Calculated properties

[r2SCAN+rVV10] initially bare Si(100), with buckled dimers (p(2×2)), after adsorbing 6.8 HF per nm², removal of one surface atom as SiF2(g), 1.18 nm² cell (remark: not checked against measurements; a rebuilt layer, which a real surface needn't reach; an upper bound): ΔE_removal at the most favorable site found, with any ligands drawn from the surface = 2.40 eV